At the GGA-PBE level, HfSnGe2Si4O16 in C2, No. 5 shows a mass per unit volume of 3.310 g/cm3, a mean nearest-neighbour (NN) spacing of 1.672 Å, a unit-cell parameter a of 16.52 Å, a b lattice parameter of 7.392 Å, a lattice constant c of 7.425 Å and a conventional unit cell angle β of 116.2 degrees.
At the GGA-PBE level, InGaAlBSb4 in Cm, No. 8 shows a mass per unit volume of 5.190 g/cm3, a mean nearest-neighbour (NN) spacing of 2.527 Å, a unit-cell parameter a of 16.09 Å, a b lattice parameter of 4.274 Å, a lattice constant c of 7.443 Å and a conventional unit cell angle β of 117.5 degrees.
At the GGA-PBEsol level, B3C6P2N in P1, No. 1 shows a mass per unit volume of 3.370 g/cm3, a mean nearest-neighbour (NN) spacing of 1.636 Å, a unit-cell parameter a of 3.883 Å, a b lattice parameter of 4.780 Å, a lattice constant c of 5.532 Å and a mean separation ⟨d⟩ between nitrogen and its 4 closest neighbors of 1.612 Å.
At the GGA-PBEsol level, Fe3Co3Ni2Pd in P31m shows a mass per unit volume of 9.342 g/cm3, a mean nearest-neighbour (NN) spacing of 2.475 Å, a unit-cell parameter a of 4.339 Å, a lattice constant c of 6.193 Å, a mean separation ⟨d⟩ between palladium and its 12 closest neighbors of 2.528 Å and a mean separation ⟨d⟩ between nickel and its 12 closest neighbors of 2.517 Å.
According to GGA-PBE, cubic perovskite BTO has a mass per unit volume of 5.978 g/cm3, a mean nearest-neighbour (NN) spacing of 2.174 Å, a unit-cell parameter a of 4.016 Å and a mean separation ⟨d⟩ between barium and its 12 closest neighbors of 2.840 Å. Experimentally, it has a density of 6 g/cm³ (cubic perovskite, approximate) and a = 4.01 Å (cubic perovskite, just above 120 C).
According to r2SCAN+D3(BJ), HfZr2S2Se2Te2 in C2, No. 5 has a mass per unit volume of 5.703 g/cm3, a mean nearest-neighbour (NN) spacing of 2.648 Å, a unit-cell parameter a of 6.587 Å, a b lattice parameter of 11.41 Å, a lattice constant c of 6.508 Å and a conventional unit cell angle β of 93.49 degrees.
According to r²SCAN, Ti2Ru2IrRhAl2 in I4mm has a mass per unit volume of 9.629 g/cm3, a mean nearest-neighbour (NN) spacing of 2.609 Å, a unit-cell parameter a of 4.316 Å, a lattice constant c of 11.98 Å, a mean separation ⟨d⟩ between rhodium and its 14 closest neighbors of 2.812 Å and a mean separation ⟨d⟩ between iridium and its 14 closest neighbors of 2.812 Å.
According to r²SCAN, CrGe2SeS2 in Immm, No. 71 has a mass per unit volume of 4.888 g/cm3, a mean nearest-neighbour (NN) spacing of 2.633 Å, a unit-cell parameter a of 3.797 Å, a b lattice parameter of 5.365 Å, a lattice constant c of 11.35 Å and a mean separation ⟨d⟩ between selenium and its 6 closest neighbors of 2.714 Å.
At the GGA-PBEsol level, CuNiSn8 in C222, No. 21 shows a mass per unit volume of 7.827 g/cm3, a mean nearest-neighbour (NN) spacing of 2.702 Å, a unit-cell parameter a of 6.286 Å, a b lattice parameter of 11.50 Å, a lattice constant c of 6.294 Å and a mean separation ⟨d⟩ between copper and its 8 closest neighbors of 2.764 Å.
At the GGA-PBEsol level, CsRbSnClI5 in Imm2, No. 44 shows a mass per unit volume of 4.524 g/cm3, a mean nearest-neighbour (NN) spacing of 3.024 Å, a unit-cell parameter a of 8.100 Å, a b lattice parameter of 8.140 Å, a lattice constant c of 11.21 Å and a mean separation ⟨d⟩ between cesium and its 12 closest neighbors of 4.030 Å.
According to GGA-PBE, Mg3Hg3Se5S in Cm has a mass per unit volume of 5.422 g/cm3, a mean nearest-neighbour (NN) spacing of 2.580 Å, a unit-cell parameter a of 7.480 Å, a b lattice parameter of 12.96 Å, a lattice constant c of 7.392 Å and a conventional unit cell angle β of 109.7 degrees.
According to GGA-PBE, Ta3SiGe4 in P-43m, No. 215 has a mass per unit volume of 7.256 g/cm3, a mean nearest-neighbour (NN) spacing of 2.477 Å, a unit-cell parameter a of 5.820 Å and a mean separation ⟨d⟩ between tantalum and its 4 closest neighbors of 2.551 Å.